Simulation summary

Calculations on Cu3Mg3Y (space group P63/m) with DFT (r2SCAN) yield a principal component of the electric field gradient at the copper site of 5.46 ×10²¹ V/m², an asymmetry parameter η of the Cu EFG tensor of 0.76, a magnitude of e²qQ/h at the Cu site of 29.0 MHz and a maximum copper nuclear quadrupole resonance (NQR) frequency of 15.9 MHz. Calculations on Sc3Te2S2 (space group C2/m) with DFT (r2SCAN) yield a single-crystal elastic constant C11 of 115 GPa, a single-crystal elastic constant C12 of 37.7 GPa, a single-crystal elastic constant C13 of 36.8 GPa, a single-crystal elastic constant C22 of 129 GPa, a single-crystal elastic constant C23 of 17.8 GPa and a single-crystal elastic constant C33 of 116 GPa. Calculations on FeRbTe2 (space group C2/c) with r2SCAN+rVV10 yield a mean atomic volume of 34.8 Å³/atom. With DFT (r2SCAN), we obtain for Sc4NiAl3 (space group P4/mmm) a modulus of rigidity of 42.9 GPa, a Young modulus of 111 GPa, a Poisson's ratio ν of 0.29, a density ρ of 3.62 g/cm3, a bulk modulus −V(∂P/∂V) of 87.8 GPa and an elastic anisotropy (universal index) of 4.0. With r2SCAN+U, we obtain for Ni2CaO4 (space group P2/c) a me* (DOS) of 2.1 m_e, an effective density of states in the conduction band at 300 K of 7.4e+19 cm⁻³, an energy offset of the next same-spin conduction band of 0.07 eV, an E_CBM(opposite spin) − E_CBM of 0.26 eV, a hole effective mass mh* of 5.1 m_e and a hole density-of-states effective mass of 5.1 m_e. With DFT (r2SCAN), we obtain for SnCoY (space group P-62m) an E_f of -0.43 eV/atom. With DFT (r2SCAN), we obtain for Mn2TaGa (space group Fm-3m) a N(EF) including spin-orbit coupling of 0.61 per eV per atom. Calculations on K2Si2S5 (space group C2/c) with r2SCAN+rVV10 yield a potassium 3p occupation number per atom of 6.0, a normalized first moment of the occupied K 3p projected density of states about the VBM of -12.63 eV, a silicon 3p occupation number per atom of 2.2, a sulfur 3p occupation number per atom of 4.8 and a normalized first moment of the occupied S 3p projected density of states about the VBM of -2.05 eV.